Simulation summary

rev-vdW-DF2 run on silicon (100)-(2×1) surface with one NH2 group and one hydrogen atom per dimer and the groups lined up on one side of the row, band of the wag of NH2 bonded to Si (mixed with the Si-N stretch of NH2 bonded to Si; 2 modes per cell) at the reacting site after the step N-H* + HfCl4 → N-HfCl3* + HCl, 1.2 nm² surface cell (remark: the product may have lower forms) finished: intensity-weighted ⟨ν̃_harm⟩ = 483 1/cm
DFT-PBEsol run on amorphous SiO2 with a surface OH density of 4.1 nm⁻², band of the symmetric C-H stretch of CH2 bonded to C and N (one mode per cell) at the reacting site after the step O-H* + O-Hf(NEtMe)3* → (O)2Hf(NEtMe)2* + HNEtMe (earlier: Hf(NEtMe)4 binds at O-H and loses NEtMe as HNEtMe), 1.5 nm² surface cell (remark: such values missed their lab check in r2SCAN+rVV10; one small patch, and a learned potential made the glass; the product may have lower forms) finished: wave number (harmonic) = 2897 1/cm